formula; symmetry; system; functional; remark; result; lab value
ScHfN2; P63/mmc; neutral boron interstitial, supercell size: 32 atoms; AM05; -; density of states within about 0.4 eV of the Fermi level 0.237 states/eV per atom; -
W2MnB2; P4/mbm; Re substituting for Mn, 1 in 6; HSE06; not the ground state; "density of states within about 0.4 eV of the Fermi level 0.290 states/eV per atom; spin polarisation near the Fermi level 9.26 %; net spin moment of the cell 14.94 μB; largest spin moment on one atom 3.414 μB"; -
M-YNbO4; -; indium substitutional on niobium, substitution level 1/4; PBEsol; -; substitution energy 8.7 eV; -
Y4RuPt3; P4/mmm; -; PET-OMat-S (machine-learned potential); -; volume 21 Å³ per atom; -
(1 0 0) Zr2MoGe2 surface; P4/mbm; 13.6 Å thick layer; HSE06; doubtful: it includes the strain energy of another functional's geometry; surface energy 2.5 J/m²; -
CsAg3F6; P1; Hg substituting for Ag (site 1 of 3), 1 in 9; r2SCAN; -; "lattice constant a 6.124 Å; lattice constant b 6.137 Å; lattice constant c 6.268 Å; mean distance from the doped site to its 6 nearest neighbours 2.301 Å"; -
α-NdB3O6; -; -; HSE06; -; calculated band gap 5.7 eV; -
ZrTi2PdO; I4/mcm; neutral antisite zirconium on the palladium sublattice, 30-atom simulation cell, with respect to the elemental phases; PET-OMat-S (machine-learned potential); -; formation energy 2.0 eV; -
rocksalt SrO; Fm-3m; rhodium substitutional on strontium, substitution level 1/27; B3PW91; doubtful; calculated widest gap near the Fermi level 1.777 eV; undoped SrO (Fm-3m): band gap 6.0 eV
BaSrCa2Cu; P2/m; La substituting for Ba, 1 in 6; PBEsol; -; "lattice constant a 5.774 Å; lattice constant b 5.758 Å; lattice constant c 5.929 Å; mean distance from the doped site to its 12 nearest neighbours 4.011 Å; change in volume per atom -1.522 %"; -
(1 0 1) Sc3RhAu2 surface; P4/mmm; 9.4 Å thick layer; r2SCAN+SOC; -; surface energy 1.6 J/m²; -
MgCd6HgTe8; P1; neutral interstitial mercury, 32-atom simulation cell, with respect to the elemental phases; PET-OMAD-S (machine-learned potential); -; formation energy 1.1 eV; -
MnNiS4; Imma; -; PET-OMat-S (machine-learned potential); not the ground state; "shear modulus (Hill average) 20.02 GPa; Young's modulus (Hill average) 51.78 GPa; Poisson's ratio (Hill average) 0.293"; -
Ti3GaO; Cmcm; zirconium substitutional on titanium (site 2 of 2), substitution level 1/18; PET-MAD-S 1.6 (machine-learned potential); -; substitution energy 0.4 eV; -
Ti2Al3; P4/m; (110) surface, 17.7 Å film; PET-OMat-S (machine-learned potential); -; surface energy 2.1 J/m²; -
TlInCdGeSe4; I222; -; PBEsol; -; volume 26 Å³ per atom; -
scheelite-type BaWO4; I41/a; ruthenium substitutional on tungsten, substitution level 1/8; BLYP; doubtful: it includes the strain energy of another functional's geometry; substitution energy 6.2 eV; -
(11-20) CaVB4 surface; P6/mmm; 7.6 Å thick layer; HSE06; -; work function 3.4 eV; -
Cd4As3P5; P1; -; AM05; doubtful: it includes the strain energy of another functional's geometry; energy of mixing from CdP2 and CdAs2 in the Pna21 structure 23.60 meV/atom; -
RhAg7; Fm-3m; -; HSE06; -; bulk modulus 104 GPa; -
(1 0 0) Cu2InGaSe2Te2 surface; C2; 5.9 Å thick layer; r2SCAN; -; surface energy 0.5 J/m²; -
Li2MgZrSe4; P2/m; neutral antisite zirconium on the magnesium sublattice, 32-atom simulation cell, with respect to the elemental phases; PBEsol; -; formation energy -0.6 eV; -
GaS; R-3m; zinc substitutional on sulfur, substitution level 1/14; HSE06; doubtful: it includes the strain energy of another functional's geometry; substitution energy 4.5 eV; -
TiV5; P2/m; -; SOGGA; -; density of states within about 0.4 eV of the Fermi level 1.634 states/eV per atom; -
LiSrCrF6; P312; -; PBEsol+DMFT; -; "largest lasting moment of a d shell in the paramagnet 2.933 μB; largest instantaneous moment of a d shell 3.014 μB"; -
(1 1 0) FeRh5Ga4 surface; P4/mmm; 4.2 Å thick layer; r2SCAN+rVV10; -; net magnetic moment 0.5 μB per atom; -
HfWO5; Cc; niobium substitutional on tungsten, substitution level 1/4; r2SCAN; doubtful; substitution energy -0.4 eV; -
Ni2Cu13; P-1; (001) surface, 13.9 Å film; HSE06; -; calculated band gap 0.0 eV; -
(1 1 0) Pb2Sn4S3Se3 surface; P2/m; 3.6 Å thick layer; vdW-DF2; -; ionization potential 4.8 eV; -
Ta2Mo4B3C; Amm2; -; PET-MAD-S 1.6 (machine-learned potential); -; formation energy -0.3 eV per atom; -
(1 0 0) Ti2VSi2 surface; P4/mbm; 9.6 Å thick layer; vdW-DF2; -; "density of states within about 0.2 eV of the Fermi level 0.923 states/eV per atom; spin polarisation near the Fermi level -3.32 %; largest spin moment on one atom 0.641 μB"; -
Rh2Pd13; P-1; -; PBEsol; -; net magnetic moment 0.1 μB per atom; -